Calculated properties

Within r²SCAN+rVV10, a W atom (in F5W; bonded to 5 F, and to Si of the surface) of the adsorbed product of the step Si-H* + WF6 → Si-WF5* + HF on Si0.5Ge0.5(100)-(2×1):H with one H per dimer atom (coverage 0.82 × 10¹⁴ cm⁻²) (remark: one random arrangement of the alloy; the product may have lower forms) is found to have a shortest bond length W-F of 1.85 Å, a longest bond length W-F of 1.89 Å, a bond length W-Si (to the surface) of 2.55 Å and a height above the adsorbate-free surface's top heavy atom of 2.1 Å.